Computed values

| crystal | symmetry | case | method | remark | result |
|---|---|---|---|---|---|
| SnPt8 | No. 139 | (110) surface, 11.8 Å thick film | r2SCAN | - | near-Fermi-level density of states (DOS, window half-width ≈ 0.2 eV) 1.050 states/eV per atom |
| Ti2WAl | Fm-3m | neutral Al-on-W antisite, 32-atom cell, from the pure elements | TM | doubtful: it includes the strain energy of another functional's geometry | E_f -1.31 eV |